Computed values

rock salt Al0.75Sc0.25N with C on 2.08% of the anion sites and O on 2.08% of the anion sites, zero stress, one Al$_{36}$Sc$_{12}$CN$_{46}$O special quasirandom structure (SQS); r2SCAN meta-GGA (remark: not checked against measurements); a-axis lattice constant 4.180 Å
gas-phase dissociation Te(NH2)(NHtBu)⁻ → Te(NHtBu) + NH2⁻; ωB97M-V//ωB97X-D3(BJ) (remark: not checked against measurements); energy of dissociation at 0 K 1.80 eV
second transition state for Ga–N bond cleavage in the GaN cluster model GaCl$_{2}$(H$_{2}$O)-NHGa(OH)$_{2}$(H$_{2}$O) by HF and H$_{3}$O⁺ in aqueous solution, 3 further explicit waters, etchant at 1 mol/L, its parts already together, a path on which the metal first binds the new group; at this point: Ga-N breaks; B3LYP-D4/C-PCM; length of the Ga–N bond to the leaving group 3.205 Å; magnitude of the imaginary wavenumber 65 cm-1
Ga–O bond cleavage in GaCl$_{2}$(H$_{2}$O)-OGa(OH)$_{2}$(H$_{2}$O) (a cluster model of Ga$_{2}$O$_{3}$) by HF$_{2}$⁻ in aqueous solution, 3 additional explicit H₂O, etchant at 1 mol L⁻¹, path starting with binding of the new group at the metal center; r²SCAN-D4/SMD//B3LYP-D4 (remark: this method missed its lab check; the change with temperature is unreliable; another path, with a much lower barrier, may be taken instead; the metal has fewer neighbors than in many solids, so may react far more easily than its film; the metal may hold too few waters; ωB97M-V's barriers on metals are below measured ones; forms with a further bridge, which can be much lower, were left out); log10(k$_{Eyring}$/s⁻¹) per bond at 80 °C with 1 mol/L etchant 8.6
aqueous hydrolysis of the Si-O bond of the silicon cluster model Si(SiH$_{3}$)$_{3}$-OH, microsolvated by 3 additional waters, in pure water, associative channel; DLPNO-CCSD(T)/CBS//B3LYP-D4 plus ωB97M-V/SMD solvation (remark: this method missed its lab check); effective activation Gibbs energy at 25 °C (maximum rise above the lowest preceding minimum, reactants included) 115.7 kJ mol⁻¹; log10 of the Eyring rate constant per bond (s⁻¹) in pure water at 25 °C -7.5
rearranged form of amorphous SiO2 with OH, then modified (added HCl: 2.8 per nm²), recoil ejection of Cl from the surface, kick along the outward normal to the Cl atom, which has no covalent bonds to the surface and lies 0.25 Å below the highest atom, 1.45 nm² cell at 0 K, one trajectory after a recoil of 1.915 eV, the departing fragment being the kicked atoms with any ligands that hung on them, less any that have broken away; r²SCAN molecular dynamics (remark: may be off, as the trajectory didn't conserve energy well; a learned potential made the glass); out-of-plane kinetic energy of the departing fragment at 16.3 fs 1.65 eV; out-of-plane kinetic energy of the departing fragment at 34.3 fs 1.23 eV; out-of-plane kinetic energy of the departing fragment at 55.3 fs 0.75 eV; out-of-plane kinetic energy of the departing fragment at 88.3 fs 0.31 eV; out-of-plane kinetic energy of the departing fragment at 119.8 fs 0.56 eV; out-of-plane kinetic energy of the departing fragment at 149.8 fs 0.43 eV
GaN(10-10), with one F on each top Ga and one H on each top N, etch step *GaF + *NH + HF(g) + HF(g) → *GaF-F + *NH-H + HF(g) (HF splitting its H-F bond over GaF and NH, with a second HF as the proton's relay), 0.99 nm² cell; HSE06-D3(BJ)//r²SCAN+rVV10 (remark: the saddle covers only a later part of the step); calculated band gap of the thin slab at the transition state, including surface states 3.84 eV
Co diffusion along the coincidence interface of Cu(111) with C-terminated 3C-SiC(-1-1-1), matched at 13:9 surface cells, rotated by 13.9°, SiC strained by -1.4% and -1.4%; r2SCAN meta-GGA (remark: this method missed its lab check; an idealized interface); E$_{m}$ of the substitutional Co–Cu vacancy pair along [$\bar{1}$01] 0.77 eV; E$_{m}$ of the substitutional Co–Cu vacancy pair along [1$\bar{2}$1] 0.77 eV
bare (111)-oriented iridium surface, surface Ir atom (bonded to 9 Ir, and to 2 C of the adsorbate; 0.2 Å above the adsorbate-free surface's top heavy atom) beside intact adsorbed CoCp2, coverage 0.98 × 10¹⁴ cm⁻²; r²SCAN ΔSCF on r²SCAN+rVV10 geometries (remark: its lab check passed, but had no case like this; partly dissociated, with a bond stretched by over 18%; may be in another magnetic state); BE(Ir 4f7/2) relative to the Fermi edge with single-line experimental calibration 60.67 eV; Ir 4f7/2 binding energy shift relative to the substrate peak -0.14 eV; initial-state contribution to the Ir 4f7/2 core-level shift relative to the substrate peak -0.32 eV; Ir 4f7/2 core-level shift from the substrate line (final-state part only) 0.18 eV
interstitial H in amorphous Sn-Zn oxide (Sn:Zn = 1:1), charge -1, with H bonded to Sn at 1.77 Å, Zn at 2.02 Å, and 2.39 Å from the nearest O; r2SCAN meta-GGA (remark: a learned potential made the glass; this method's wavenumbers just missed their lab check); top harmonic frequency among the H vibrations 1716 cm-1; Bader charge of the hydrogen atom -0.40 e
hexagonal La2O3 (space group P-3m1), N on O's site next to N on O's site, charge -1, spin 1/2, on the O site with 6 La at a mean 2.73 Å and the O site with 4 La at a mean 2.39 Å, about Cs symmetry, nucleus: La with 6 O at 2.37 to 2.76 Å and 1 N at 2.75 Å, 2.75 Å from the atom with the most spin; HSE06 hybrid DFT (remark: this charge is never the stable one); spin-up minus spin-down electron count in the atom's Voronoi cell -0.003 electrons; integrated d spin density inside the atomic PAW sphere -0.002 electrons
amorphous In$_{2}$O$_{3}$, O atom (bonded to 4 In at 2.11 to 2.64 Å), defect-free quenched configuration #5; LAK on r²SCAN geometries (remark: such values missed their lab check; a learned potential made the glass); ¹⁷O C_Q 1.93 MHz
Ti_Cu at the θ-CuAl$_{2}$(001) (Al-terminated)/bilayer-graphene coincidence interface, 1 solute atom/1.08 nm², supercell matching 3:20 surface cells, rotation θ = 15°, ε(graphene) = 3.5%, -0.4%; r²SCAN+rVV10 (remark: not checked against measurements; an idealized interface, with no sites tried inside the graphene; may depend strongly on the coverage); min E$_{seg}$ vs. substitutional solute in bulk CuAl$_{2}$ (E$_{seg}$ < 0: segregation favored) -0.32 eV
interstitial H near the interface of Al2O3 on Si(001), 3.7 Å into the Si from interface 1, the upper (001) face of Si against Al2O3, bonded to 2 Si at charge +1, bonded to 1 Si at charge -1; HSE06 hybrid DFT (remark: one site in one model; shallow levels aren't counted; its depth differs with its charge); thermodynamically stable charge state with the Fermi level at the Si valence band maximum 1 e; equilibrium defect charge for the Fermi level at E$_{C}$ of Si -1 e
reaction 1/2 [ScCl3]2(g) + 5/4 SiH3Cl(g) → ScSi(s) + 1/4 SiHCl3(g) + 7/2 HCl(g); ωB97M-V with measured sublimation enthalpies and rev-vdW-DF2's formation energy of the solid (remark: this method missed its lab check); Δ$_{r}$H(298 K) 3.55 eV
Ta$_{4}$N$_{3}$ (space group I4/mmm, No. 139), Ag substituting for Ta, B1-derived structure with ordered vacancies, energetically preferred inequivalent site; r2SCAN meta-GGA; net Bader charge of silver 0.04 e; atomic magnetic moment of silver 0 Bohr magnetons; V$_{rel}$ 3.5 Å³; shortest Ag-N interatomic distance 2.38 Å; shortest Ag-Ta interatomic distance 2.73 Å
β-Si3N4(10-10) with 4.5 NH2 and 4.5 NH per nm², etch step (*N)3Si(NH2) + HCl(g) → (*N)3SiCl + NH3(g) (HCl replacing NH2), 1.32 nm² cell; HSE06-D3(BJ)//r²SCAN+rVV10 with a CCSD(T) cluster correction (remark: not checked against measurements); reaction energy ΔE$_{r}$ (free reactants → free products) -0.27 eV; reaction energy ΔE$_{r}$ (free reactants to adsorbed products, desorption excluded) -0.68 eV; desorption energy E$_{des}$ of the volatile product 0.41 eV
N at the coincidence interface of Cu(111) with N-terminated wurtzite AlN(000-1), areal solute density 1/0.72 nm⁻², commensurate 13:9 surface cells, θ = 13.9°, ε(AlN) = -2.2%, -2.2%; RPBE (remark: the same calculation in r2SCAN missed its lab check; an idealized interface, with no sites tried inside the AlN; the cell's two interfaces act on each other across the thin layer; the fracture surfaces are metastable; the conductor would break within itself first); Rice-Wang ΔW$_{sep}$ per solute, solute retained on the cleaved Cu surface (< 0 embrittling) -0.26 eV
diamond (carbon), defect pair of Ge at a substitutional site and Mg at a substitutional site, charge 0, atom: C with 3 C at 1.48 to 1.63 Å, 1 Mg at 1.83 Å and 1 Ge at 2.33 Å, 1.8 Å from the defect; r²SCAN ΔSCF (remark: such values missed their lab check; one k-point can split like atoms by about 0.3 eV); ΔE$_{B}$(C 1s) relative to the perfect crystal -1.88 eV; C 1s initial-state CLS vs. defect-free bulk -1.54 eV; final-state term of the C 1s CLS (referenced to the defect-free bulk) -0.34 eV
aqueous Si–Si hydrolysis of the silicon model cluster Si(OH)$_{3}$–SiH(SiH$_{3}$)$_{2}$, microsolvated by 3 additional waters, in pure water, associative channel; ωB97M-V/SMD//B3LYP-D4 (remark: this method missed its lab check); effective activation Gibbs energy at 25 °C (maximum rise above the lowest preceding minimum, reactants included) 85.6 kJ mol⁻¹; log10 of the Eyring rate constant per bond (s⁻¹) in pure water at 25 °C -2.2
polar Pca2₁ phase of HfO$_{2}$ with 6.25 cat.% La and 6.25 cat.% Ta, ε = +2% (biaxial), (001) film, Hf$_{28}$La$_{2}$Ta$_{2}$O$_{64}$ SQS supercell, uniform P reversal along the tetragonal-mediated path; DFT-LDA (remark: not checked against measurements; the tetragonal structure is no minimum here, so the path may pass by others); E$_{reversed}$ − E$_{initial}$ (dopants fixed in place) -5.9 meV per formula unit; P$_{s}$ = ΔP/2 along the c axis 48.1 μC/cm2
elemental silicon, defect pair of Au at a substitutional site and S at a substitutional site, charge +1, spin 1, about C3v symmetry, nucleus: Si with 4 Si at 2.33 to 2.36 Å, 3.81 Å from the atom with the most spin, mean of 3 alike; DD-PBE0 on HSE06 geometries (remark: the ground state is unsure; the isotropic part lacks core polarization); ²⁹Si isotropic hyperfine coupling constant 2.77 MHz; b(²⁹Si) (A∥ = a + 2b) -0.47 MHz
AlAs (F-43m) with Mg on 3.12% of the Al sites (6.8×10²⁰ cm⁻³), periodic array of neutral dopants, at the undoped r2SCAN lattice, no spin-orbit coupling; HSE06 on r²SCAN geometries (remark: not checked against measurements); depth of E$_{F}$ below the valence-band edge for rigid undoped-host bands with the same hole count 0.150 eV; rigid-band DOS at E$_{F}$ of the host at the same p-type carrier concentration 6.7e+21 per eV per cm³
Mn replacing Ni at a (111) twin boundary in NiSi (MnP-type), segregant areal density 2.63 nm^-2; r²SCAN + Landauer transport (remark: this method missed its lab check on pure metals' clean boundaries; what a magnetic solute adds depends strongly on the functional; may not be converged); ΔRA relative to the clean boundary 0.3 fΩ m²; area-specific resistance 1.85 fΩ m²; mean electron reflection probability 53.1 %; area-normalised Landauer conductance, G/A 0.2870 ×10¹⁵ S/m²
gallium monoarsenide (space group F$\bar{4}$3m, No. 216), interstitial Li at the As core of the perfect 60° dislocation, Burgers vector 1/2⟨110⟩, line along ⟨110⟩, glide plane (111), core structure: glide set, with a 5/7 ring and a single period, one defect per 16.0 Å of line; dielectric-dependent r²SCAN hybrid on r²SCAN geometries (remark: the same calculation in r2SCAN missed its lab check in Si; includes the potential of a charged line, which depends on the cell); binding energy to the dislocation in charge state +1 (positive = attractive) 0.66 eV
H-covered AlN(0001), neutral P atom on N's site, θ(H) = 3/4 of atop sites, 1.00 nm² surface cell; r²SCAN+rVV10 (remark: its k-points omit Γ, so the gap may be too wide); highest occupied level of the slab (with P in the fourth atomic layer, relative to vacuum) -8.03 eV; lowest unoccupied level of the slab (with P in the fourth atomic layer, relative to vacuum) -4.34 eV
thermal ALD of IrAl on Al/Ir-terminated IrAl(110) from Ir(acac)3, then Al(N(CH3)2)3, then H2, doses: 10 Pa for 2 s then 100 Pa for 10 s then 100 Pa for 10 s, with 5 s purges, acac: acetylacetonate; a mean-field microkinetic model on rev-vdW-DF2 (worse than guessing on published processes) (remark: this model missed its lab check; the model has no sink for the precursor's carbon, so any that stays limits growth; no growth of IrAl, with solid Al2O3 favoured; that may be false, as this functional puts deposition too far uphill; not yet steady); net Al deposition per ALD cycle at 100 °C 0.020 atoms/nm²
platinum dialuminide (space group Fm$\bar{3}$m, No. 225), Br trapped at a vacancy of Al, Br with 4 Pt and 6 Al neighbors; r2SCAN meta-GGA; shortest Br-Pt interatomic distance 2.69 Å; shortest Br-Al interatomic distance 3.05 Å; distance from Br to the nearest ideal Al lattice site (vacant) 0.00 Å
pristine amorphous Al$_{2}$O$_{3}$ surface, reaction AlCl3(CO)* + CO(g) → AlCl3(CO)2* at a top Al atom (originally bonded to 3 O), in-plane supercell area: 1.11 nm2; HSE06-D3(BJ)//r²SCAN+rVV10 (remark: not checked against measurements; a state may be metastable; one patch of a glass that a learned potential made); reaction energy ΔE for taking up the ligand 0.30 eV
antipolar o-Hf$_{0.5}$Zr$_{0.5}$O$_{2}$ (Pbca) with 6.25% Ca cation substitution compensated by 3.12% vacancies on the O sublattice, on a (111) polar-phase template at 0% epitaxial strain, in its own energetically favored orientation, one Hf$_{15}$Zr$_{15}$Ca$_{2}$O$_{62}$ quasirandom configuration; r²SCAN+rVV10; effective CN of O 3.4; mean bond length of oxygen atoms 2.139 Å
reaction Si3H8* + Cl* → SiH3SiH2SiH2* + HCl* on Ru/Si-terminated CsCl-type RuSi(110) precovered with 7.2 Cl per nm², periodic surface cell of 0.97 square nanometres; optB88-vdW//rev-vdW-DF2 (remark: not checked against measurements; the surface itself rearranges; the layer rearranges into a higher form than its reference, and a lower one may exist; it may split as it lands; an adsorbed state may be short-lived); reaction energy with each species adsorbed separately 1.06 eV
gas-phase ligand-exchange TS for RhCl(CO)$_{2}$ + SiF$_{4}$ → RhF(CO)$_{2}$ + SiClF$_{3}$, 2-step reaction in the singlet state, step 1; ωB97X-D3(BJ); d(Si–Cl) for the bond formed by the reaction 2.30 Å; Mayer bond order (MBO) of the Si–Cl bond created during the reaction 0.69